Simulation summary

Within LDA on r2SCAN geometries, slip by 1/3[2-1-10] on (0001) in GaP (P63mc) (in the shuffle set) (remark: not checked against measurements) is found to have an unstable stacking-fault energy, also relaxed sideways of 1364 mJ/m².
Within DFT (r2SCAN), Ge_{i} diffusion in diamond cubic silicon (path: the lowest for long-range travel, charge 0) (remark: a rival form or path lies close; this method missed its lab check) is found to have a migration energy Em at ΔV/V0 = -1.5% (hydrostatic) of 0.452 eV, a migration energy Em at ΔV/V0 = +1.5% (hydrostatic) of 0.416 eV, an Em at -2% biaxial (001) in-plane strain, most favourable orientation of 0.380 eV, an Em at +2% biaxial (001) in-plane strain, most favourable orientation of 0.366 eV, a diffusion barrier for the most favourable orientation under uniaxial [110] loading, strain -1% of 0.452 eV and a diffusion barrier for the most favourable orientation under uniaxial [110] loading, strain +1% of 0.448 eV.